Calculated properties

crystal, space group, functional, remark, result
PbBi2SnO6, "R3, no. 146", LDA, doubtful: the cell is unstable against strain in DFT, single-crystal elastic constant C44 29.81 GPa; Poisson's ratio from the Hill-averaged bulk and shear moduli 0.427; vL (polycrystal) 3.481 km s⁻¹; transverse elastic wave velocity in the polycrystal 1.242 km s⁻¹; θD from elastic constants 169.3 K
ScPdCoGa, "F-43m, no. 216", HSE06, not the ground state, single-crystal elastic constant C44 73.78 GPa; maximum spin magnetic moment on a single atom 1.765 μB; Poisson's ratio from the Hill-averaged bulk and shear moduli 0.295; vL (polycrystal) 5.079 km s⁻¹; transverse elastic wave velocity in the polycrystal 2.737 km s⁻¹; θD from elastic constants 366.7 K
K3AuS2, "R-3c, no. 167", PBEsol, -, single-crystal elastic constant C44 9.77 GPa; ω_max(Γ) of the simulation cell 348.0 cm-1; Poisson's ratio from the Hill-averaged bulk and shear moduli 0.306; vL (polycrystal) 3.191 km s⁻¹; transverse elastic wave velocity in the polycrystal 1.687 km s⁻¹; θD from elastic constants 179.0 K
AlB4N5, I-4m2, PET-MAD-S 1.6 (machine-learned potential), -, single-crystal elastic constant C44 300.4 GPa; Poisson's ratio from the Hill-averaged bulk and shear moduli 0.165; Vickers hardness HV from an empirical formula 41.35 GPa; vL (polycrystal) 13.99 km s⁻¹; transverse elastic wave velocity in the polycrystal 8.863 km s⁻¹; θD from elastic constants 1541 K